DFT results

PBEsol gives C₄Ge₂HfSi₅ (P3m1) an electronic density of states near the Fermi level (within about 0.4 eV) of 0.248 states/eV per atom.
PBEsol gives HfTi₇Si₈ (hafnium titanium silicide) (Pm) an electronic density of states near the Fermi level (within about 0.4 eV) of 0.393 states/eV per atom.
PBEsol predicts that Ta₅TiC₆ (tantalum titanium carbide) (C2/m) ((001) biaxial strain, ε∥ = +2.4%, ε⊥ = 0) has an electronic density of states near the Fermi level (within about 0.4 eV) of 0.321 states/eV per atom, an energy relative to the unstrained structure of 28.88 meV atom⁻¹ and a mean in-plane stress σ∥ (positive = tensile) of 16.88 GPa.
PBE+D3(BJ) predicts that As₆SbSn₅ (Cm) (under biaxial strain of +1% in the (100) plane) has an electronic density of states near the Fermi level (within about 0.4 eV) of 0.390 states/eV per atom.
LDA predicts that intermetallic Ru₂RhAl₃ (Pmmm) (remark: doubtful) has an electronic density of states near the Fermi level (within about 0.4 eV) of 0.520 states/eV per atom.
GFN1-xTB (tight binding) predicts that TaNbW₂Se₈ (tantalum niobium tungsten selenide) (Pmm2) (under biaxial strain of +1.6% in the (010) plane) has an electronic density of states near the Fermi level (within about 0.4 eV) of 0.455 states/eV per atom, an energy relative to the unstrained structure of 4.882 meV atom⁻¹ and a mean in-plane stress σ∥ (positive = tensile) of 2.570 GPa.
PBE predicts that ScNb₂VB₄ (scandium niobium vanadium boride) (Pm) has an electronic density of states near the Fermi level (within about 0.4 eV) of 0.458 states/eV per atom.
revPBE predicts that WCr₃O₈ (tungsten chromium oxide) (Pm) has an electronic density of states near the Fermi level (within about 0.4 eV) of 0.310 states/eV per atom, a spin polarization near the Fermi level of 75.43 % and a maximum atom-resolved spin moment of 2.565 Bohr magnetons.
optB86b-vdW gives ReW3Se4Te4 (P3m1) an electronic density of states near the Fermi level (within about 0.4 eV) of 0.305 states/eV per atom, a spin polarization near the Fermi level of 10.26 % and a maximum atom-resolved spin moment of 0.467 Bohr magnetons.
PBE gives Ti2TaVO8 (Cmm2) an electronic density of states near the Fermi level (within about 0.4 eV) of 0.372 states/eV per atom, a spin polarization near the Fermi level of 80.83 % and a maximum atom-resolved spin moment of 1.520 Bohr magnetons.
PBE predicts that Zr₃NbTi₄Si₈ (zirconium niobium titanium silicide) (Pmm2) (under biaxial strain of +0.8% in the (010) plane) has an electronic density of states near the Fermi level (within about 0.4 eV) of 0.591 states/eV per atom, an energy relative to the unstrained structure of 0.685 meV atom⁻¹ and a mean in-plane stress σ∥ (positive = tensile) of 1.095 GPa.
PBEsol gives CrZrN2Cl (F222) an electronic density of states near the Fermi level (within about 0.4 eV) of 0.512 states/eV per atom and a maximum atom-resolved spin moment of 2.189 Bohr magnetons.
AM05 predicts that GePt₄Si₃ (Cmc2₁) has an electronic density of states near the Fermi level (within about 0.4 eV) of 0.253 states/eV per atom.
PBEsol predicts that PtCo7Ge7Si (Cm) (-2% biaxial strain in the (010) plane) (remark: doubtful) has an electronic density of states near the Fermi level (within about 0.4 eV) of 0.600 states/eV per atom.
PBE predicts that Ti₃VSi₈ (titanium vanadium silicide) (Amm2) (under biaxial strain of -2.4% in the (001) plane) has an electronic density of states near the Fermi level (within about 0.4 eV) of 0.369 states/eV per atom.
PBE gives Hf3TiSi8 (C222) an electronic density of states near the Fermi level (within about 0.4 eV) of 0.326 states/eV per atom.